[r2SCAN + SOC + Boltzmann transport with a constant relaxation time] LuRu2Si2 (I4/mmm), structure optimized with r2SCAN (remark: the same calculation in r2SCAN missed its lab check on Hall coefficients for a constant mean free path): ordinary RH at 295 K (H ∥ a, low-field limit, negative if electron-like) = 2.11 ×10⁻¹⁰ m³/C, low-field ordinary Hall coefficient RH at 295 K for B ∥ c = 0.737 ×10⁻¹⁰ m³/C, ordinary ⟨RH⟩ (295 K, B → 0, orientation average) = 1.65 ×10⁻¹⁰ m³/C
[r2SCAN+rVV10] bare Ru(0001) surface, (ethylcyclopentadienyl)(pyrrolyl)ruthenium adsorbed on a full inhibitor layer of acetylacetone (enol) (bound by Hacac → C5H7O2* + ½ H2; 2.5 per nm²), 1.57 nm² supercell (remark: not checked against measurements): molecular ΔE_ads (negative for binding) = -0.93 eV
[PBE0-D3(BJ)//ωB97X-D3(BJ)] gas-phase dissociative ionization e⁻ + TaF4(NHtBu) → TaF4 + NHtBu⁺ (rearranged) + 2 e⁻ (remark: not checked against measurements): thermochemical threshold at 0 K = 8.88 eV
[DD-RSH-CAM] rutile TiO2 (P4_2/mnm), tin replacing titanium (SnTi) (remark: not converged with the cell's size): free-to-bound emission linewidth at 300 K (electron capture in charge state +1) = 0.73 eV